First-principles data

* Rb2PbGeO4 (#5): SevenNet-0+D3(BJ) (machine-learned potential) atomic volume 21.1 Å³/atom
* HfCoVSi2 (#119): SevenNet-0 (machine-learned potential) (remark: without LO-TO splitting) maximum zone-center phonon frequency (no LO-TO splitting) 478 cm-1
* YAl2N3 (#36): DFT-PBEsol a-axis length 10.13 Å, lattice constant b 5.755 Å, c 5.104 Å, theoretical density 4.126 g/cm3, average distance from each atom to its closest neighbor 1.950 Å
* Cd7ZnS8 (#156), -0.8% (11-20) biaxial strain: PET-OMat-S (machine-learned potential) E(ε) − E(0) 0.834 meV atom⁻¹, average in-plane normal stress (+ tensile, − compressive) -0.641 GPa